Simulation summary

At the PBE0@PBE level, an ultrathin sheet of lead selenite (PbSeO$_3$) (under an in-plane biaxial strain of +3%) shows an electron affinity of 1.71 eV.